Task: estimate the HSE06 on r2SCAN geometries result for an O atom (neighbours Zn at 2.00 Å (which has 4 O), In at 2.11 Å (5 O), In at 2.19 Å (5 O), In at 2.40 Å (6 O); 3.39 Å from the defect) at an O vacancy holding one H (charge +1; as H on metal; the missing O was bonded to 4 In and 1 Zn; nearest metals Zn at 1.9 Å, In at 2.4 Å, In at 2.6 Å, In at 2.8 Å and In at 2.8 Å) in amorphous In-Zn oxide (In:Zn = 5:1) (remark: such values missed their lab check; a learned potential made the glass).
Answer: quadrupole coupling C_Q of ¹⁷O -3.69 MHz and field-gradient asymmetry η 0.40

Task: estimate the DFT (r2SCAN) result for a Ga atom (bonded to 4 O; 3.49 Å from the defect) at an O vacancy (charge +2; the missing O was bonded to 1 Ga and 2 Zn; nearest metals Ga at 2.3 Å, Zn at 2.9 Å, Ga at 2.9 Å, Zn at 2.9 Å and Ga at 3.3 Å) in amorphous Ga-Zn oxide (Ga:Zn = 5:1) (remark: not checked against measurements; a learned potential made the glass; without the cell's charged background, about 0.2 eV higher per unit of positive charge; with the core hole its sign may differ).
Answer: initial-state Ga 1s binding-energy shift (relative to its element's mean in the defect-free film) 0.31 eV and initial-state Ga 1s binding-energy shift (relative to the same atom without the defect) 0.15 eV

Q: What does CCSD(T) with measured sublimation enthalpies give for the reaction Ir(acac)(CO)2(g) + 12 N2O(g) → Ir(s) + 7 CO2(g) + 3/2 H2(g) + 12 N2(g) + 2 H2O(g) (acac: acetylacetonate)?
A: The reaction enthalpy at 298 K is -37.10 eV.

Task: estimate the rev-vdW-DF2 result for HCOOH* → CHOH* + O* on Mo(110) precovered with 5.3 Br/nm² (1.12 nm² cell) (remark: not checked against measurements; the layer rearranges into a higher form than its reference, and a lower one may exist; an adsorbed state may be short-lived).
Answer: reaction energy (each species adsorbed separately) -0.85 eV

Task: estimate the r2SCAN + Boltzmann transport with electron-phonon scattering result for Ni₂Ga₃ (space group P3̄m1, trigonal) (remark: this method missed its lab check on Hall coefficients for a constant mean free path).
Answer: ordinary weak-field Hall coefficient at 295 K (negative if electron-like) (field along a) 2.04 ×10⁻¹⁰ m³/C, ordinary weak-field Hall coefficient at 295 K (negative if electron-like) (field along c) 3.66 ×10⁻¹⁰ m³/C, ordinary weak-field Hall coefficient at 295 K (negative if electron-like) (averaged over directions) 2.58 ×10⁻¹⁰ m³/C and phonon-limited Hall mobility at 295 K (from the means over directions) 38 cm²/(V s)

Q: What does transition-state theory on r2SCAN+rVV10 give for the reaction [C5HF6O2]* + HfCp(NMe2)3 → NMe2* + [C5HF6O2]Hf(C5H5)(NMe2)2* (HfCp(NMe2)3 = (cyclopentadienyl)tris(dimethylamido)hafnium) at a full inhibitor layer of hexafluoroacetylacetone (enol) (bound by Hhfac + OH* → C5HO2F6* + H2O; 2.5 per nm²) on amorphous HfO₂ with 6.7 OH/nm² (1.19 nm² cell, gas at 10 Pa) (remark: not checked against measurements; from a constrained structure, not a true saddle; one patch of a glass that a learned potential made; with estimated vibrations)?
A: The Arrhenius activation energy of the reaction from the adsorbed state (250 °C) is 3.96 eV, the log10 of the prefactor of the reaction from the adsorbed state in s⁻¹ (250 °C) is 8.1, the log10 of the rate constant of the reaction from the adsorbed state in s⁻¹ (250 °C) is -30.0 and the log10 of the reaction probability per collision (250 °C) is -43.1.

Task: estimate the hybrid DFT (HSE06) result for Oᵢ in ordered Hf₀.₅Zr₀.₅O₂ (space group Pc, monoclinic) (polar orthorhombic phase, Hf and Zr in alternate (001) planes, charge +1, spin 1/2, about C1 symmetry, nucleus: O with 1 O at 1.31 Å, 2 Zr at 2.15 to 2.22 Å and 1 Hf at 2.86 Å, part of the defect, 1.31 Å from the atom with the most spin) (remark: this charge is never the stable one).
Answer: isotropic ¹⁷O hyperfine coupling a -32.0 MHz, axial ¹⁷O hyperfine coupling b (A∥ = a + 2b) -66.6 MHz, quadrupole coupling eQVzz/h of ¹⁷O -14.4 MHz, field-gradient asymmetry η 0.68, net spin on the atom (in its Voronoi cell) 0.364 electrons and net s spin on the atom (in its PAW sphere) 0.006 electrons

Q: What does DFT (LDA) give for polar orthorhombic (Pca21) Hf0.5Zr0.5O2 with Ce on 9.38% of the cation sites (stress-free, one quasi-random Zr15Hf14Ce3O64 cell, uniform polarization reversal with oxygen crossing the cation planes, through Pbcm) (remark: not checked against measurements)?
A: The switching barrier is 145.8 meV per formula unit, the energy of the reversed state relative to the start, with the dopants left in place is 0.0 meV per formula unit and the spontaneous polarization (half the charge switched along c) is 70.2 μC/cm².